HSE06 on r²SCAN geometries predicts that an O atom (bonded to 2 Ga and 1 Zn at 1.81 to 1.95 Å) in amorphous InGaZnO4 (cooled at 3 K/ps) (defect-free, quenched sample 1) (remark: such values missed their lab check; a learned potential made the glass) has a quadrupole coupling C_Q of ¹⁷O of 4.94 MHz.

LAK on r²SCAN geometries gives an O atom (bonded to 2 In and 2 Ga at 1.93 to 2.25 Å) in amorphous In-Ga oxide (In:Ga = 1:1) (defect-free, quenched sample 1) (remark: such values missed their lab check; a learned potential made the glass) a quadrupole coupling C_Q of ¹⁷O of -2.90 MHz.

HSE06 on r²SCAN geometries gives an O atom (bonded to 3 In at 2.08 to 2.25 Å) in amorphous indium gallium zinc oxide with an atomic ratio of In:Ga:Zn = 2:1:1 (defect-free, quenched sample 6) (remark: such values missed their lab check; a learned potential made the glass) a quadrupole coupling C_Q of ¹⁷O of 3.83 MHz.

LAK on r²SCAN geometries gives an O atom (bonded to 1 In and 3 Zn; 3.76 Å from the defect) at an O vacancy (charge +2; the missing O was bonded to 2 In and 2 Zn; nearest metals Zn at 1.8 Å, Zn at 2.4 Å, In at 2.6 Å, Zn at 2.6 Å and In at 2.7 Å) in amorphous In-Zn-O with In:Zn = 1:3 (remark: such values missed their lab check; a learned potential made the glass) a quadrupole coupling C_Q of ¹⁷O of -2.08 MHz.

HSE06 on r²SCAN geometries predicts that an O atom (bonded to 4 Zn at 1.93 to 2.02 Å) in amorphous In-Zn oxide (In:Zn = 1:5) (defect-free, quenched sample 1) (remark: such values missed their lab check; a learned potential made the glass) has a quadrupole coupling C_Q of ¹⁷O of 2.16 MHz.

LAK on r²SCAN geometries predicts that an O atom (bonded to 2 In and 1 Zn; 2.57 Å from the defect) at interstitial H (charge -1; as a hydroxyl; nearest metals Zn at 2.4 Å, Zn at 2.5 Å, In at 2.8 Å, In at 2.9 Å and In at 2.9 Å) in amorphous indium gallium zinc oxide with an atomic ratio of In:Ga:Zn = 2:2:1 (remark: such values missed their lab check; a learned potential made the glass; metals trap two of the electrons, and in HSE06 such forms are almost never as stable as charge +1; includes a lasting rearrangement of the glass) has a quadrupole coupling C_Q of ¹⁷O of 5.27 MHz.

HSE06 on r²SCAN geometries gives an O atom (bonded to 4 In; 2.44 Å from the defect) at an O vacancy holding two H (charge 0; as two H on metals; the missing O was bonded to 4 In; nearest metals In at 2.1 Å, In at 2.2 Å, In at 2.7 Å, In at 3.0 Å and In at 3.5 Å) in amorphous In-Zn-O with In:Zn = 2:1 (remark: such values missed their lab check; a learned potential made the glass; the structure isn't a minimum in HSE06) a quadrupole coupling C_Q of ¹⁷O of -2.22 MHz.

HSE06 on r²SCAN geometries predicts that an O atom (bonded to 1 In and 2 Ga; 3.27 Å from the defect) at an O vacancy (charge +2; the missing O was bonded to 1 In and 2 Ga; nearest metals In at 2.1 Å, Ga at 2.3 Å, Ga at 2.5 Å, Ga at 2.6 Å and Ga at 3.5 Å) in amorphous indium gallium zinc oxide with an atomic ratio of In:Ga:Zn = 2:3:1 (remark: such values missed their lab check; a learned potential made the glass) has a quadrupole coupling C_Q of ¹⁷O of 3.09 MHz.

DFT (r2SCAN) predicts that an O atom (bonded to 4 Ga; 2.47 Å from the defect) at an O vacancy holding one H (charge -1; as H on metal; the missing O was bonded to 3 Ga; nearest metals Ga at 1.3 Å, Ga at 1.6 Å, Ga at 2.6 Å, Ga at 3.5 Å and Ga at 3.5 Å) in amorphous Ga2O3 (remark: such values missed their lab check; a learned potential made the glass; metals trap two of the electrons, and in HSE06 such forms are almost never as stable as charge +1) has a quadrupole coupling C_Q of ¹⁷O of -1.80 MHz and a field-gradient asymmetry η of 0.78.

LAK on r²SCAN geometries predicts that an O atom (bonded to 1 In and 2 Ga; 3.05 Å from the defect) at an O vacancy (charge +2; the missing O was bonded to 2 In and 1 Ga; nearest metals Ga at 2.1 Å, In at 2.4 Å, In at 2.7 Å, Ga at 3.0 Å and Ga at 3.4 Å) in amorphous In-Ga-O with In:Ga = 1:2 (remark: such values missed their lab check; a learned potential made the glass) has a quadrupole coupling C_Q of ¹⁷O of 5.74 MHz.

HSE06 on r²SCAN geometries gives an O atom (bonded to 2 In and 2 Zn; 2.79 Å from the defect) at an O vacancy holding one H (charge +1; as H on metal; the missing O was bonded to 3 In and 1 Zn; nearest metals In at 1.9 Å, In at 2.5 Å, In at 2.5 Å, Zn at 2.6 Å and In at 3.3 Å) in amorphous indium gallium zinc oxide with an atomic ratio of In:Ga:Zn = 5:1:3 (remark: such values missed their lab check; a learned potential made the glass; includes a lasting rearrangement of the glass; the sign means little, as η is near 1) a quadrupole coupling C_Q of ¹⁷O of 1.85 MHz.

HSE06 on r²SCAN geometries gives an O atom (bonded to 1 In and 2 Ga; 3.64 Å from the defect) (the lower in coupling of 2 such) at interstitial H (charge -1; as a hydroxyl; nearest metals Ga at 2.5 Å, Ga at 2.6 Å, Zn at 2.6 Å, In at 2.8 Å and Ga at 2.8 Å) in amorphous indium gallium zinc oxide with an atomic ratio of In:Ga:Zn = 1:2:1 (remark: such values missed their lab check; a learned potential made the glass; it may ionize in a larger cell; metals trap two of the electrons, and in HSE06 such forms are almost never as stable as charge +1; the sign means little, as η is near 1) a quadrupole coupling C_Q of ¹⁷O of 3.67 MHz.

LAK on r²SCAN geometries gives an O atom (bonded to 3 Ga; 2.53 Å from the defect) at interstitial H (charge -1; as H on metal; nearest metals Ga at 1.7 Å, Ga at 1.8 Å, Ga at 3.2 Å, Ga at 3.3 Å and Ga at 3.6 Å) in amorphous Ga-Zn-O with Ga:Zn = 2:1 (remark: such values missed their lab check; a learned potential made the glass; usually not the lowest form at this charge; includes a lasting rearrangement of the glass) a quadrupole coupling C_Q of ¹⁷O of 5.60 MHz.

DFT (r2SCAN) predicts that an O atom (bonded to 1 In, 1 Ga and 1 Zn; 2.40 Å from the defect) at interstitial H (charge -1; as H on metal; nearest metals Zn at 1.7 Å, Ga at 1.7 Å, Zn at 2.3 Å, Zn at 2.7 Å and Ga at 3.1 Å) in amorphous indium gallium zinc oxide with an atomic ratio of In:Ga:Zn = 4:1:1 (remark: such values missed their lab check; a learned potential made the glass; usually not the lowest form at this charge) has a quadrupole coupling C_Q of ¹⁷O of 4.39 MHz and a field-gradient asymmetry η of 0.40.

LAK on r²SCAN geometries predicts that an O atom (bonded to 2 In and 2 Zn at 1.94 to 2.32 Å) in amorphous In-Ga-Zn oxide (In:Ga:Zn = 3:1:2) (defect-free, quenched sample 7) (remark: such values missed their lab check; a learned potential made the glass) has a quadrupole coupling C_Q of ¹⁷O of 2.55 MHz.

LAK on r²SCAN geometries gives an O atom (bonded to 2 In and 1 Zn; 2.76 Å from the defect) at an O vacancy holding one H (charge -1; as H on metal; the missing O was bonded to 3 In; nearest metals In at 1.9 Å, In at 2.2 Å, In at 2.4 Å, In at 2.5 Å and Ga at 3.6 Å) in amorphous indium gallium zinc oxide with an atomic ratio of In:Ga:Zn = 5:1:6 (remark: such values missed their lab check; a learned potential made the glass; it may ionize in a larger cell; metals trap two of the electrons, and in HSE06 such forms are almost never as stable as charge +1; includes a lasting rearrangement of the glass) a quadrupole coupling C_Q of ¹⁷O of 4.82 MHz.

LAK on r²SCAN geometries gives an O atom (bonded to 2 In and 1 Ga; 2.34 Å from the defect) at an O vacancy holding two H (charge +2; as one H on metal and a hydroxyl; the missing O was bonded to 2 In, 1 Ga and 1 Zn; nearest metals In at 2.1 Å, Zn at 2.2 Å, In at 2.2 Å, Ga at 2.4 Å and Ga at 3.7 Å) in amorphous indium gallium zinc oxide with an atomic ratio of In:Ga:Zn = 10:1:1 (remark: such values missed their lab check; a learned potential made the glass) a quadrupole coupling C_Q of ¹⁷O of 4.08 MHz.

HSE06 on r²SCAN geometries predicts that an O atom (bonded to 2 In and 2 Zn; 3.92 Å from the defect) at interstitial H (charge +1; as a hydroxyl; nearest metals In at 2.5 Å, In at 2.6 Å, In at 2.9 Å, In at 3.2 Å and Zn at 3.2 Å) in amorphous In-Zn-O with In:Zn = 1:1 (remark: such values missed their lab check; a learned potential made the glass; includes a lasting rearrangement of the glass) has a quadrupole coupling C_Q of ¹⁷O of 1.79 MHz.

DFT (r2SCAN) gives an O atom (bonded to 1 Ga and 2 Zn; 3.33 Å from the defect) at interstitial H (charge -1; as H on metal; nearest metals In at 1.8 Å, Ga at 2.4 Å, Zn at 2.6 Å, Zn at 2.7 Å and Ga at 3.3 Å) in amorphous In-Ga-Zn oxide (In:Ga:Zn = 1:1:4) (remark: such values missed their lab check; a learned potential made the glass; usually not the lowest form at this charge) a quadrupole coupling C_Q of ¹⁷O of 5.42 MHz and a field-gradient asymmetry η of 0.52.

LAK on r²SCAN geometries predicts that an O atom (bonded to 4 In; 3.17 Å from the defect) (the higher in coupling of 2 such) at an O vacancy (charge +2; the missing O was bonded to 3 In; nearest metals In at 2.2 Å, In at 2.4 Å, In at 2.6 Å, In at 3.2 Å and In at 3.6 Å) in In2O3 in the amorphous state (remark: such values missed their lab check; a learned potential made the glass) has a quadrupole coupling C_Q of ¹⁷O of -1.61 MHz.

LAK on r²SCAN geometries gives an O atom (bonded to 3 Ga; 3.94 Å from the defect) at an O vacancy (charge +2; the missing O was bonded to 4 Ga; nearest metals Ga at 2.2 Å, Ga at 2.2 Å, Ga at 2.5 Å, Ga at 2.7 Å and Ga at 3.5 Å) in amorphous In-Ga-O with In:Ga = 1:5 (remark: such values missed their lab check; a learned potential made the glass) a quadrupole coupling C_Q of ¹⁷O of 4.25 MHz.

LAK on r²SCAN geometries gives an O atom (of a hydroxyl; neighbours Zn at 1.98 Å (which has 4 O), In at 2.17 Å (5 O), In at 2.58 Å (5 O); H at 0.982 Å; 0.98 Å from the defect) at interstitial H (charge +1; as a hydroxyl; nearest metals Zn at 2.5 Å, In at 2.6 Å, In at 2.9 Å, In at 3.1 Å and Ga at 3.2 Å) in amorphous In-Ga-Zn oxide (In:Ga:Zn = 4:2:3) (remark: such values missed their lab check; a learned potential made the glass; the sign means little, as η is near 1) a quadrupole coupling C_Q of ¹⁷O of -5.97 MHz and a field-gradient asymmetry η of 0.91.

HSE06 on r²SCAN geometries predicts that an O atom (bonded to 1 In and 2 Ga; 2.60 Å from the defect) at interstitial H (charge +1; as a hydroxyl; nearest metals Ga at 2.4 Å, Zn at 2.5 Å, Ga at 3.2 Å, In at 3.3 Å and In at 3.6 Å) in amorphous indium gallium zinc oxide with an atomic ratio of In:Ga:Zn = 1:1:2 (remark: such values missed their lab check; a learned potential made the glass) has a quadrupole coupling C_Q of ¹⁷O of 5.22 MHz.

LAK on r²SCAN geometries predicts that an O atom (bonded to 3 In; to 3 In and 1 Ga without the defect; 3.97 Å from the defect) at interstitial H (charge -1; as H on metal; nearest metals In at 1.9 Å, Ga at 2.4 Å, In at 2.6 Å, Ga at 2.9 Å and In at 3.0 Å) in amorphous In-Ga-O with In:Ga = 2:1 (remark: such values missed their lab check; a learned potential made the glass; usually not the lowest form at this charge) has a quadrupole coupling C_Q of ¹⁷O of 1.65 MHz.